[rVV10] K2LaSbTe3S (Pm): volume = 35.6 Å³/atom
[DFT-PBEsol] Ni-Ga-Al compound Ni6GaAl5 (Cmmm) (remark: without LO-TO splitting): highest zone-center phonon = 371 cm-1
[PET-OMat-S (machine-learned potential)] Sc3Ni2Zn (P4/mmm): shear modulus (Hill average) = 40.31 GPa, Young's modulus (Hill average) = 105.4 GPa, elastic constant C11 = 137.9 GPa, elastic constant C12 = 70.74 GPa, elastic constant C13 = 71.78 GPa, elastic constant C33 = 120.2 GPa
[PET-MAD-S 1.6 (machine-learned potential)] CaSF6 (C2/m): volume = 15.4 Å³/atom